Simulation summary

compound	space group	system	theory	remark	result
Ge(100)-(2×1) with 0.5 ML SH and 0.5 ML H (one of each on every dimer, SH all on one side of the row)	-	band of the umbrella of CH3 bonded to Si (3 modes per cell) at the reacting site after the step S-H* + SiMe3(NMe2) → S-SiMe3* + HNMe2, in-plane cell area of 1.3 nm²	rev-vdW-DF2	the product may have lower forms	harmonic wavenumber (intensity-weighted mean) 1234 cm-1
amorphous GaZnO_x (Ga/Zn = 1/1)	-	O atom (bonded to 2 Ga and 1 Zn; 3.16 Å from the defect) at interstitial H (charge -1; as a hydroxyl; nearest metals Ga at 2.5 Å, Ga at 2.6 Å, Zn at 2.6 Å, Zn at 2.9 Å and Zn at 3.4 Å)	r2SCAN meta-GGA	such values missed their lab check; a learned potential made the glass; metals trap two of the electrons; includes a lasting rearrangement of the glass	quadrupole coupling C_Q of ¹⁷O 4.22 MHz; field-gradient asymmetry η 0.86
cubic diamond (C)	-	substitutional As atom next to a substitutional N atom (As_{C}–N_{C}), charge +1, spin 1/2, about Cs symmetry, nucleus: As with 1 N at 1.71 Å and 3 C at 1.77 to 1.78 Å, part of the defect, 2.71 Å from the atom with the most spin	r²SCAN on HSE06 geometries	-	quadrupole coupling eQVzz/h of ⁷⁵As 110 MHz; net spin on the atom (in its Voronoi cell) 0.004 electrons
ZnTe (F-43m) with Na on 3.12% of the Zn sites (5.6×10²⁰ cm⁻³)	-	periodic array of neutral dopants, at the undoped r2SCAN+rVV10 lattice, no spin-orbit coupling	TASK on r²SCAN geometries	the same calculation in HSE06 missed its lab check	theoretical change in the band gap on doping (between the host-like band edges) -0.024 eV
InP	P63mc	wurtzite, (0001)[1-100] shear, all other stress components relaxed	RPBE	-	true shear stress (at 21% shear strain) 4.45 GPa; true shear stress (at 24.5% shear strain) 4.85 GPa; true shear stress (at 28% shear strain) 5.12 GPa; true shear stress (at 31.5% shear strain) 5.27 GPa; true shear stress (at 35% shear strain) 5.22 GPa; true shear stress (at 38.5% shear strain) 4.39 GPa
amorphous multicomponent oxide with In, Ga and Zn cations in a mole ratio of 3:1:2	-	O atom (neighbours Zn at 2.04 Å (which has 5 O), In at 2.06 Å (6 O), In at 2.13 Å (6 O), Ga at 2.25 Å (5 O)), pristine structure from quench run 7, 1 eV line broadening, absolute energy scale set by the measured peak of ZnO	r²SCAN with a full core hole	such values missed their lab check; a learned potential made the glass	onset of the O K-edge absorption (where the cross-section reaches 0.25 Mb) 531.18 eV; centroid of the O K-edge absorption (over 528 to 548 eV) 538.59 eV; peak energy of the O K-edge absorption (1st of 4 peaks) 532.4 eV; peak energy of the O K-edge absorption (2nd of 4 peaks) 534.6 eV; peak energy of the O K-edge absorption (3rd of 4 peaks) 537.8 eV; peak energy of the O K-edge absorption (4th of 4 peaks) 541.0 eV
C at the Si site near the SiO2/polar 4H-SiC interfaces, model no. 3	-	1.6 Å into the 4H-SiC from interface 2, the C face, (000-1), of 4H-SiC against SiO2, at a site bonded to 4 C, Fermi level at the VBM of 4H-SiC, against graphite and Si	HSE06 hybrid DFT	one site in one model; not checked against measurements	formation energy (charge +2) 1.39 eV; formation energy (charge +1) 1.54 eV; formation energy (charge 0) 1.68 eV; formation energy (charge -1) 5.51 eV
hexagonal La2O3	P-3m1	N on O's site next to a vacancy of La, charge -3, spin 1/2, on the O site with 6 La at a mean 2.73 Å, about C1 symmetry, nucleus: O with 4 La at 2.35 to 2.46 Å, 4.32 Å from the atom with the most spin	r²SCAN on HSE06 geometries	in a test radical the isotropic part was over 25% off the all-electron value	isotropic ¹⁷O hyperfine coupling a -1.01 MHz; axial ¹⁷O hyperfine coupling b (A∥ = a + 2b) -0.66 MHz
the gas-phase ligand exchange AlH(C2H5)2 + AlH3 → AlH2(C2H5) + AlH2(C2H5)	-	-	PBE0-D3(BJ)//ωB97X-D3(BJ)	not checked against measurements	reaction enthalpy at 298 K -0.3 kJ/mol
amorphous GaZnO_x (Ga/Zn = 2/1)	-	Ga atom (bonded to 4 O; 3.91 Å from the defect) at an O vacancy holding one H (charge +1; as H on metal; the missing O was bonded to 2 Ga and 1 Zn; nearest metals Ga at 1.9 Å, Zn at 2.0 Å, Ga at 2.5 Å, Ga at 2.5 Å and Zn at 3.5 Å)	HSE06 on r²SCAN geometries	such values missed their lab check; a learned potential made the glass; includes a lasting rearrangement of the glass	quadrupole coupling C_Q of ⁷¹Ga -10.0 MHz
F-terminated α-Al2O3(0001) (10.2 F/nm²)	-	reaction Al* + F* + NH3(g) → Al(NH2)* + HF(g) at a top Al atom (originally bonded to 3 F and 3 O), reconstructed surface, 1.37 nm² cell	RPBE//r²SCAN+rVV10	not checked against measurements; the surface has many rebuilt forms, and lower ones may exist	reaction energy of the ligand's uptake 0.10 eV
4H-SiC	-	Si on the C site next to a vanadium-on-Si substitution, 4H polytype, charge +2, spin 1/2, on the hexagonal site of C and the hexagonal site of Si, about Cs symmetry, nucleus: Si with 3 C at 1.77 to 1.92 Å and 1 V at 2.17 Å, 2.17 Å from the atom with the most spin, mean of 3 alike	r²SCAN on HSE06 geometries	the isotropic part lacks core polarization	isotropic ²⁹Si hyperfine coupling a 40.9 MHz; axial ²⁹Si hyperfine coupling b (A∥ = a + 2b) 3.99 MHz